DFT results

pristine Co(0001), surface Co atom (bonded to 9 Co, and to N of the adsorbate; 0.3 Å above the adsorbate-free surface's top heavy atom) beside intact adsorbed NMe3, coverage 1.19 per nm²
functional: r2SCAN ΔSCF on r2SCAN+rVV10 geometries
remark: its lab check passed, but had no case like this; its calibration, in a metal, may not carry over; about the mean of a spin-split line
BE(Co 2p3/2) relative to the Fermi edge with single-line experimental calibration: 778.31 eV